## B2 ruthenium aluminide (space group Pm$\bar{3}$m, #221), (110) facet, 4.2 Å thick film
PBE results
work function: 4.7 eV

## Sc$_{4}$SSe$_{3}$Te$_{2}$, As on the Te site in a sheet, 1/4 substitution
LDA results
remark: doubtful
work function: 5.9 eV

## W$_{3}$MoSe$_{2}$Te$_{6}$, sheet
PBEsol results
remark: doubtful
work function: 4.5 eV

## NaCl-type lanthanum phosphide, (001) facet, 18.1 Å thick film
PBE results
work function: 3.7 eV

## YI, sheet
HSE06 results
remark: doubtful: this k-mesh is coarse for a metal
work function: 4.4 eV

## WTaGe$_{2}$Si$_{2}$, (100) film, around 8 Å in thickness, indices relative to the ordered structure's axes, outermost Ge exchanged for Sn
PW91 results
work function: 4.5 eV

## fluorite-type cobalt disilicide (space group Fm$\bar{3}$m, #225), (111) facet, 18.4 Å thick film
PBEsol results
work function: 5.2 eV
observed: CoSi2 (Fm-3m): work function = 4.4 eV

## 4H-silver, (0001) facet, 7.3 Å thick film
PBEsol results
work function: 4.6 eV
observed: Ag (Fm-3m): work function = 4.3 eV (approximate)

## TiSeTe (space group P3m1), sheet, 1 layer
rev-vdW-DF2 results
remark: doubtful
work function: 5.0 eV

## rock salt titanium nitride (space group Fm$\bar{3}$m, #225), (001) facet, 12.6 Å thick film
PBE results
work function: 2.9 eV
observed: TiN (Fm-3m): work function = 4.7 eV

## ZrWSi$_{2}$ (space group Pmc2$_{1}$, #26), (010) facet, 5.0 Å thick film
PBEsol results
work function: 4.1 eV

## CrZrHfN$_{3}$ (space group I4mm, #107), (110) facet, 4.5 Å thick film
PBE results
work function: 2.7 eV

## L10 AuAg (space group P4/mmm), (101) surface, 12.0 Å film
PW91 results
work function: 4.8 eV

## ordered Sc$_{0.6}$In$_{0.4}$N (space group C2/m, #12), (100) facet, 18.4 Å thick film
PBEsol results
work function: 5.1 eV

## ReSTe (space group P63mc), sheet, 1 layer
PBE results
remark: doubtful
work function: 2.9 eV

## Al$_{2}$CuRu (space group P4/mmm, #123), (110) facet, 6.5 Å thick film
PBE results
work function: 4.7 eV